Simulation summary

Task: estimate the ωB97X-D3(BJ) result for the gas-phase insertion TaH3Cp2 + GeH2 → TaH2(GeH3)Cp2.
Answer: d(Ta–H) of the broken bond in the product 3.65 Å, Mayer's bond order for the ruptured tantalum-hydrogen bond in the reaction product 0.02, r(Ta–Ge) for the bond formed in the product 2.64 Å, Mayer bond order (MBO) of the newly formed Ta–Ge bond in the product 0.98, r(Ge–H) for the bond formed in the product 1.56 Å and Mayer bond order (MBO) of the newly formed Ge–H bond in the product 0.93

Q: What does ωB97X-D3(BJ) give for gas-phase ligand exchange between TaH3F2 and AlH3 to form TaH4F and AlH2F?
A: The r(Ta–H) for the bond formed in the first product is 1.76 Å, the Ta-H Mayer BO (bond formed, product 1) is 0.97, the partial atomic charge (Hirshfeld) on Ta in product 1 is 0.68 e, the new Al–F bond length in the second product is 1.66 Å, the Mayer bond index for the Al-F bond formed in the second product is 1.08 and the Hirshfeld charge on Al in the second product is 0.61 e.

Task: estimate the ωB97X-D3(BJ) result for the transition state of the gas-phase ligand exchange TaH3Cp2 + SiH3N(CH3)2 → TaH2(N(CH3)2)Cp2 + SiH4 (on the singlet potential energy surface).
Answer: breaking tantalum–hydrogen bond distance 2.33 Å, bond order (Mayer) of the Ta–H bond undergoing cleavage 0.21, breaking silicon–nitrogen bond distance 2.01 Å, bond order (Mayer) of the Si–N bond undergoing cleavage 0.52, incipient Ta–N bond distance 2.37 Å and Mayer bond order between the bond-forming Ta and N atoms 0.47